Computed values

ordered AlSb0.5P0.5 [I-42d] by LDA (remark: doubtful: it includes the strain energy of another functional's geometry) → excess enthalpy over a mechanical mixture of P42/mnm AlP and P42/mnm AlSb 63.77 meV atom⁻¹